Calculated properties

We ran r2SCAN meta-GGA on NbV$_2$Si$_6$ (#21) and found that its elastic constant C$_{11}$ is 370 GPa, its elastic constant C$_{12}$ is 61.0 GPa, its elastic constant C$_{13}$ is 86.3 GPa, its elastic constant C$_{22}$ is 397 GPa, its elastic constant C$_{23}$ is 75.6 GPa and its elastic constant C$_{33}$ is 461 GPa. When C$_{20}$H$_{16}$Br$_2$ (#2) is calculated with r2SCAN+rVV10, the elastic constant C$_{45}$ is 2.1 GPa, the elastic constant C$_{46}$ is -0.2 GPa and the elastic constant C$_{56}$ is 1.3 GPa. We ran r2SCAN meta-GGA on SrNb$_2$O$_4$ (#57) and found that its elastic constant C$_{44}$ is 29.9 GPa, its elastic constant C$_{55}$ is 121 GPa and its elastic constant C$_{66}$ is 59.6 GPa. When Y$_4$SbTe$_3$ (#139) is calculated with r2SCAN+rVV10, the elastic constant C$_{11}$ is 172 GPa, the elastic constant C$_{12}$ is 16.9 GPa, the elastic constant C$_{13}$ is 17.0 GPa, the elastic constant C$_{33}$ is 161 GPa, the elastic constant C$_{44}$ is 16.8 GPa and the elastic constant C$_{66}$ is 16.8 GPa. We ran r2SCAN meta-GGA on Sc$_2$TiRh$_3$ (#65) and found that its elastic constant C$_{44}$ is 57.7 GPa, its elastic constant C$_{55}$ is 57.8 GPa and its elastic constant C$_{66}$ is 2.0 GPa. When MgNiCu$_2$ (#123) is calculated with r2SCAN meta-GGA, the elastic constant C$_{11}$ is 174 GPa, the elastic constant C$_{12}$ is 102 GPa, the elastic constant C$_{13}$ is 105 GPa, the elastic constant C$_{33}$ is 178 GPa, the elastic constant C$_{44}$ is 96.8 GPa and the elastic constant C$_{66}$ is 86.9 GPa. When V$_4$WRu (#123) is calculated with r2SCAN meta-GGA, the elastic constant C$_{11}$ is 412 GPa, the elastic constant C$_{12}$ is 166 GPa, the elastic constant C$_{13}$ is 156 GPa, the elastic constant C$_{33}$ is 413 GPa, the elastic constant C$_{44}$ is 68.1 GPa and the elastic constant C$_{66}$ is 66.1 GPa. We ran r2SCAN+rVV10 on GeVSe3 (P21/m) and found that its elastic constant C$_{11}$ is 141 GPa, its elastic constant C$_{12}$ is 24.9 GPa, its elastic constant C$_{13}$ is 15.1 GPa, its elastic constant C$_{22}$ is 127 GPa, its elastic constant C$_{23}$ is 13.0 GPa and its elastic constant C$_{33}$ is 43.0 GPa. We ran r2SCAN meta-GGA on Sr$_3$Pd$_{20}$P$_6$ (#225) and found that its elastic constant C$_{11}$ is 210 GPa, its elastic constant C$_{12}$ is 109 GPa and its elastic constant C$_{44}$ is 30.3 GPa. When SrPuO$_4$ (#12) is calculated with r2SCAN meta-GGA, the elastic constant C$_{44}$ is 86.0 GPa, the elastic constant C$_{55}$ is 83.8 GPa, the elastic constant C$_{66}$ is 10.2 GPa, the elastic constant C$_{15}$ is -6.8 GPa, the elastic constant C$_{25}$ is 4.1 GPa and the elastic constant C$_{35}$ is -9.1 GPa. We ran r2SCAN meta-GGA on La$_2$Rh$_4$GaP$_3$ (#115) and found that its elastic constant C$_{11}$ is 208 GPa, its elastic constant C$_{12}$ is 124 GPa, its elastic constant C$_{13}$ is 132 GPa, its elastic constant C$_{33}$ is 227 GPa, its elastic constant C$_{44}$ is 77.9 GPa and its elastic constant C$_{66}$ is 41.6 GPa. We ran r2SCAN meta-GGA on ZrFe4Sn (F-43m) and found that its elastic constant C$_{11}$ is 164 GPa, its elastic constant C$_{12}$ is 97.7 GPa and its elastic constant C$_{44}$ is 79.7 GPa. We ran r2SCAN+rVV10 on Rb2UO2S2 (C2/m) and found that its elastic constant C$_{44}$ is 19.7 GPa, its elastic constant C$_{55}$ is 13.6 GPa, its elastic constant C$_{66}$ is 9.8 GPa, its elastic constant C$_{15}$ is 0.1 GPa, its elastic constant C$_{25}$ is 2.1 GPa and its elastic constant C$_{35}$ is -0.7 GPa. When Li3AlGeO5 (Pna21) is calculated with r2SCAN meta-GGA, the elastic constant C$_{44}$ is 59.0 GPa, the elastic constant C$_{55}$ is 50.7 GPa and the elastic constant C$_{66}$ is 50.9 GPa. When Ag2W2O7 (P-1) is calculated with r2SCAN meta-GGA, the elastic constant C$_{24}$ is -2.5 GPa, the elastic constant C$_{25}$ is 4.2 GPa, the elastic constant C$_{26}$ is 18.0 GPa, the elastic constant C$_{34}$ is 18.5 GPa, the elastic constant C$_{35}$ is 21.7 GPa and the elastic constant C$_{36}$ is 15.6 GPa. When Ti2CoIr9 (P4/mmm) is calculated with r2SCAN meta-GGA, the elastic constant C$_{11}$ is 476 GPa, the elastic constant C$_{12}$ is 241 GPa, the elastic constant C$_{13}$ is 242 GPa, the elastic constant C$_{33}$ is 478 GPa, the elastic constant C$_{44}$ is 239 GPa and the elastic constant C$_{66}$ is 242 GPa. When Ba$_3$Zn$_2$In (#123) is calculated with r2SCAN meta-GGA, the elastic constant C$_{11}$ is 38.3 GPa, the elastic constant C$_{12}$ is 14.2 GPa, the elastic constant C$_{13}$ is 16.5 GPa, the elastic constant C$_{33}$ is 38.5 GPa, the elastic constant C$_{44}$ is 19.1 GPa and the elastic constant C$_{66}$ is 19.7 GPa. We ran r2SCAN+U on alluaudite Na$_2$Fe$_3$(PO$_4$)$_3$ and found that its elastic constant C$_{11}$ is 187 GPa, its elastic constant C$_{12}$ is 62.8 GPa, its elastic constant C$_{13}$ is 86.0 GPa, its elastic constant C$_{22}$ is 197 GPa, its elastic constant C$_{23}$ is 82.5 GPa and its elastic constant C$_{33}$ is 218 GPa. When Ca(H2PO4)2·H2O (P-1) is calculated with r2SCAN+rVV10, the elastic constant C$_{11}$ is 84.0 GPa, the elastic constant C$_{12}$ is 24.4 GPa, the elastic constant C$_{13}$ is 46.3 GPa, the elastic constant C$_{22}$ is 67.9 GPa, the elastic constant C$_{23}$ is 27.4 GPa and the elastic constant C$_{33}$ is 66.8 GPa. We ran r2SCAN meta-GGA on Ca$_3$Pt$_3$Cu (#63) and found that its elastic constant C$_{11}$ is 125 GPa, its elastic constant C$_{12}$ is 55.4 GPa, its elastic constant C$_{13}$ is 57.8 GPa, its elastic constant C$_{22}$ is 118 GPa, its elastic constant C$_{23}$ is 69.9 GPa and its elastic constant C$_{33}$ is 122 GPa. We ran r2SCAN meta-GGA on Ba$_2$Ru$_2$As$_2$N (#12) and found that its elastic constant C$_{44}$ is 45.7 GPa, its elastic constant C$_{55}$ is 33.7 GPa, its elastic constant C$_{66}$ is 41.5 GPa, its elastic constant C$_{15}$ is -1.1 GPa, its elastic constant C$_{25}$ is 12.9 GPa and its elastic constant C$_{35}$ is -6.4 GPa. When C$_{11}$H$_{10}$N$_2$O$_5$ (#2) is calculated with r2SCAN+rVV10, the elastic constant C$_{45}$ is 2.5 GPa, the elastic constant C$_{46}$ is 0.8 GPa and the elastic constant C$_{56}$ is 3.3 GPa. We ran r2SCAN meta-GGA on Ti$_3$NbGe$_2$C$_2$ (#156) and found that its elastic constant C$_{11}$ is 283 GPa, its elastic constant C$_{12}$ is 125 GPa, its elastic constant C$_{13}$ is 113 GPa, its elastic constant C$_{33}$ is 320 GPa, its elastic constant C$_{44}$ is 135 GPa and its elastic constant C$_{14}$ is -3.7 GPa. We ran r2SCAN meta-GGA on ordered Ta$_{0.25}$Nb$_{0.75}$Mn$_2$ (#1) and found that its elastic constant C$_{45}$ is -0.2 GPa, its elastic constant C$_{46}$ is 0.2 GPa and its elastic constant C$_{56}$ is -0.6 GPa.